First-principles data

rhombohedral Ca2NpIr3 (space group R-3m, No. 166); r2SCAN; magnetisation: 0.28 T; spin polarisation at Fermi level: 13 %
tetragonal Sc3Pt12Al (space group P4/mmm, No. 123); r2SCAN; absorption of a small sphere in water (400 to 700 nm): 7.8 μm²/μm³; absorption of a small sphere in water (700 to 1350 nm): 4.6 μm²/μm³
rhombohedral ThPa4O10 (space group R-3m, No. 166); HSE06; calculated least direct gap: 1.60 eV
rhombohedral Pd2AuSn4 (space group R-3m, No. 166); r2SCAN; states at the Fermi level per eV per atom of its element (Pd 4d): 0.19; states at the Fermi level per eV per atom of its element (Au 5d): 0.11; states at the Fermi level per eV per atom of its element (Sn 5s): 0.079; states at the Fermi level per eV per atom of its element (Sn 5p): 0.35